Calculated properties

PBEsol on rescaled r2SCAN geometries run on Cu2Al3 (P-3m1), free-standing 0.43 nm diameter [0001] nanowire, 5 atoms per repeat, as Al3Cu2 finished: density of states at the Fermi level = 0.666 states/(eV atom)
r2SCAN+rVV10 run on Hf0.5Zr0.5O2 in the tetragonal P42/nmc phase with 9.38% gallium and 9.38% vanadium substitution on the cation sublattice, cell and ions relaxed to zero stress, single Hf13Zr13Ga3V3O64 SQS cell (remark: the tetragonal cell is distorted, and is tetragonal only on average) finished: mean Bader charge of O = -1.30 e
r2SCAN meta-GGA run on amorphous In-Ga-Zn oxide (In:Ga:Zn = 1:3:6), O atom (neighbours Ga at 1.86 Å (which has 4 O), Zn at 1.99 Å (4 O), Zn at 2.02 Å (3 O), Zn at 2.03 Å (5 O); 2.54 Å from the defect) at an O vacancy holding one H (charge +1; as H on metal; the missing O was bonded to 1 In, 1 Ga and 2 Zn; nearest metals Zn at 1.9 Å, Zn at 2.0 Å, Ga at 2.4 Å, In at 2.4 Å and Zn at 2.9 Å) (remark: not checked against measurements; a learned potential made the glass; without the cell's charged background, about 0.2 eV higher per unit of positive charge; with the core hole its sign may differ) finished: initial-state O 1s binding-energy shift (relative to its element's mean in the defect-free film) = 0.71 eV, initial-state O 1s binding-energy shift (relative to the same atom without the defect) = 0.82 eV
DFT (PBEsol) run on α-cristobalite SiO2(101) surface with 4.9 single silanol groups per nm², band of the Hf-O stretch of O bonded to Hf (one mode per cell) at the reacting site after the step O-HfCl3* + O → O-HfOCl2* + Cl (earlier: HfCl4 binds at O-H and loses Cl as HCl), slab model with a cell area of 1.6 nm² (remark: such values missed their lab check in r2SCAN+rVV10; the product may have lower forms) finished: harmonic wavenumber = 616 cm-1